{"compound": "otherwise H-passivated (110) surface of Si", "system": "band of the symmetric N-H stretch of NH2 bonded to Si (one mode per cell) at the reacting site after the step NH3(g) → NH2* + H* (at two bonded surface atoms (bare Si and bare Si)), 1.3 nm² cell", "method": "PBEsol", "remark": "not checked against measurements; the product may have lower forms", "IR intensity per cell from the dynamic dipole normal to the surface [km/mol]": 0.9}